ScAg2CoF7 (Imma) / HSE06 (remark: not the ground state; doubtful: the result may owe much to the strain of another method's geometry) / calculated widest band gap in the vicinity of the Fermi level 2.775 eV / calculated energy separation between the highest filled and lowest empty states 2.775 eV
antifluorite magnesium germanide (Fm3̄m), rhenium incorporated on the magnesium sublattice (Re_Mg), 1 in 16 / GAM / energy of substitution 2.4 eV
VIr₂Al₈ (Immm), (001) facet, 11.1 Å film / PBEsol / calculated energy band gap 0.0 eV
Zr₆Ni₂LiCu₃Al₆ (P6̄) / r2SCAN / DOS within ~0.4 eV of E_F 0.532 states/eV per atom / ΔH_mix relative to Zr₃NiCu₂Al₃ (P6̄2m) and Zr₃NiLi₂Al₃ (P6̄2m) 2.999 meV per atom
Ti₂Pd₂Ag (P4/mbm), (100) facet, 3.7 Å film / r2SCAN / DOS within ~0.2 eV of E_F 1.374 states/eV per atom
Ca₂PF (Pmmn), (010) facet, 8.5 Å film / WC / calculated lowest direct bandgap 0.422 eV
ZnAl₂Se₂S₂ (P4̄2m) / PBEsol / enthalpy of formation -0.9 eV atom⁻¹
MgHg₂Zn₂Te₅ (I4̄m2), (100) facet, 6.7 Å film / PBEsol+D3 / electron affinity χ 3.8 eV